Simulation summary

Compound  Space group  Method  V/N [Å³/atom]
PdZr6N4  Cmcm  r²SCAN  14.4